CeP4Rh4Y3 (space group C2, monoclinic), +1% biaxial strain parallel to (001) / r2SCAN / energy relative to the unstrained structure 2.360 meV per atom / direction-averaged in-plane stress σ_ip (positive for tension) 2.066 GPa
AuAg4CuSn4 (space group Pm), +1% biaxial strain in the (001) plane / MACE-MPA-0 (machine-learned potential) / energy relative to the unstrained structure 0.623 meV per atom / direction-averaged in-plane stress σ_ip (positive for tension) 0.455 GPa
ordered Hg0.25Zn0.75S (space group P3m1, trigonal), ε_biax = +2% in the (0001) plane, all other strains zero / Stillinger-Weber (force field) / energy relative to the unstrained structure 10.05 meV per atom / direction-averaged in-plane stress σ_ip (positive for tension) 3.766 GPa
AlAs4BGa6N4 (space group P1, triclinic), -1.5% biaxial strain parallel to (001) / PET-OMat-S+D3(BJ) (machine-learned potential) / energy relative to the unstrained structure 4.277 meV per atom / direction-averaged in-plane stress σ_ip (positive for tension) -3.063 GPa
InNiY (space group P-62m, hexagonal), +3% biaxial strain parallel to (10-10) / PBEsol (remark: doubtful) / energy relative to the unstrained structure 13.39 meV per atom
Se2TeTi (space group Pm, monoclinic), uniaxial [100] strain of +1.2% / rev-vdW-DF2 / energy relative to the unstrained structure 0.867 meV per atom / uniaxial stress (tension positive) 1.183 GPa
A15 V3Ir (space group Pm-3n), +1.2% biaxial strain in the (110) plane / MACE-MPA-0 (machine-learned potential) / energy relative to the unstrained structure 4.334 meV per atom / direction-averaged in-plane stress σ_ip (positive for tension) 4.208 GPa
Br2Cs2F4Hf (space group C2/m, monoclinic), +3% biaxial strain parallel to (001) / r2SCAN / energy relative to the unstrained structure 3.080 meV per atom / direction-averaged in-plane stress σ_ip (positive for tension) 0.713 GPa
monoclinic O4WZn, +1% biaxial strain parallel to (010) / PET-MAD-S 1.6+D3(BJ) (machine-learned potential) / energy relative to the unstrained structure 1.732 meV per atom / direction-averaged in-plane stress σ_ip (positive for tension) 2.531 GPa
Ca2ClN (space group R-3m, rhombohedral), shear strain of +3% between the [1-100] and [11-20] directions / LDA / energy relative to the unstrained structure 2.597 meV per atom / shear component of the stress tensor 1.545 GPa
antiperovskite Sr3SnO (space group Pm-3m), -3% biaxial strain in the (001) plane / r2SCAN / energy relative to the unstrained structure 18.45 meV per atom / direction-averaged in-plane stress σ_ip (positive for tension) -3.808 GPa
SrIn2SnO6 (space group R-3), -0.5% biaxial strain in the (0001) plane / r2SCAN / energy relative to the unstrained structure 0.853 meV per atom / direction-averaged in-plane stress σ_ip (positive for tension) -1.526 GPa
C5FeO5 (space group C2/c, monoclinic), +2% biaxial strain parallel to (001) / PET-OMat-S+D3(BJ) (machine-learned potential) / energy relative to the unstrained structure 0.557 meV per atom / direction-averaged in-plane stress σ_ip (positive for tension) 0.263 GPa
Al4BaO7 (space group C2/c, monoclinic), uniaxial [001] strain of +2.4% / MACE-MPA-0 (machine-learned potential) / energy relative to the unstrained structure 3.895 meV per atom / uniaxial stress (tension positive) 3.650 GPa
Ca2O4Sn (space group Pbam, orthorhombic), -1.5% biaxial strain parallel to (010) / PET-MAD-S 1.6 (machine-learned potential) / energy relative to the unstrained structure 4.190 meV per atom / direction-averaged in-plane stress σ_ip (positive for tension) -3.483 GPa
Al2CrFe5 (space group I4/mmm, tetragonal), uniaxial [001] strain of +2.4% / LDA / energy relative to the unstrained structure 2.719 meV per atom / uniaxial stress (tension positive) 2.938 GPa
orthoenstatite-type GeMgO3, -0.75% biaxial strain parallel to (001) / PET-OMAD-S (machine-learned potential) / energy relative to the unstrained structure 0.824 meV per atom / direction-averaged in-plane stress σ_ip (positive for tension) -1.528 GPa
Ga4ScTa2 (space group I4/mmm, tetragonal), +0.75% biaxial strain parallel to (001) / SevenNet-l3i5 (machine-learned potential) / energy relative to the unstrained structure 1.049 meV per atom / direction-averaged in-plane stress σ_ip (positive for tension) 1.253 GPa
AuCaGeNaS4 (space group C2, monoclinic), ε_biax = -4.5% in the (010) plane, all other strains zero / PBEsol (remark: doubtful: two programs disagree under PBEsol) / energy relative to the unstrained structure 33.32 meV per atom
ordered In0.8Ga0.2N (space group I4/m, tetragonal), uniaxial [100] strain of -1.6% / PBEsol / energy relative to the unstrained structure 2.411 meV per atom / uniaxial stress (tension positive) -3.981 GPa
Ba2O4Ta (space group I4/mmm, tetragonal), uniaxial [001] strain of -0.8% / MACE-MPA-0 (machine-learned potential) / energy relative to the unstrained structure 0.301 meV per atom / uniaxial stress (tension positive) -0.731 GPa
Pt2S2Se4Sn (space group P3m1, trigonal), uniaxial [0001] strain of +1.5% / r2SCAN+D3(BJ) / energy relative to the unstrained structure 0.214 meV per atom / uniaxial stress (tension positive) 0.321 GPa
MgO3Si post-perovskite, ε = +2.4% along [100], all other strain components zero / PBEsol / energy relative to the unstrained structure 7.839 meV per atom / uniaxial stress (tension positive) 13.00 GPa
C2H8FN4O4P (space group Cc), -1.6% uniaxial strain along [001] / rVV10 / energy relative to the unstrained structure 0.098 meV per atom / uniaxial stress (tension positive) -0.305 GPa
LiSe2V (space group R3m, rhombohedral), +1.5% biaxial strain parallel to (0001) / PET-OMAD-S (machine-learned potential) / energy relative to the unstrained structure 3.339 meV per atom / direction-averaged in-plane stress σ_ip (positive for tension) 2.260 GPa
La2Au4Zn2AlGa (space group C222), +1.8% shear strain between [100] and [010] / r2SCAN / energy relative to the unstrained structure 0.701 meV per atom / shear component of the stress tensor 0.586 GPa
BCo2Fe (space group Pnma, orthorhombic), -0.5% biaxial strain parallel to (100) / MACE-MPA-0 (machine-learned potential) / energy relative to the unstrained structure 0.462 meV per atom / direction-averaged in-plane stress σ_ip (positive for tension) -1.527 GPa
RbKSrCr2O8 (space group R3m), +1.5% biaxial strain in the (0001) plane / r2SCAN+rVV10 / energy relative to the unstrained structure 1.757 meV per atom / direction-averaged in-plane stress σ_ip (positive for tension) 1.226 GPa
RhRu (space group P-3m1, trigonal), uniaxial [11-20] strain of +2% / MACE-MPA-0 (machine-learned potential) / energy relative to the unstrained structure 7.771 meV per atom / uniaxial stress (tension positive) 8.603 GPa
Si2Zr (space group Cmcm, orthorhombic), ε_biax = +2% in the (010) plane, all other strains zero / PET-MAD-S 1.6 (machine-learned potential) / energy relative to the unstrained structure 12.54 meV per atom / direction-averaged in-plane stress σ_ip (positive for tension) 5.598 GPa
Co6NiPt (space group C2/m, monoclinic), uniaxial [100] strain of -1.2% / PET-OMat-S (machine-learned potential) / energy relative to the unstrained structure 1.018 meV per atom / uniaxial stress (tension positive) -2.373 GPa
WTi2S2Se4 (space group P3m1), -3% biaxial strain in the (0001) plane, other dimensions held / GFN1-xTB (tight binding) (remark: doubtful: it relaxed to a cell whose proportions differ from the given one's by over 8%) / energy relative to the unstrained structure 16.66 meV per atom / direction-averaged in-plane stress σ_ip (positive for tension) -5.137 GPa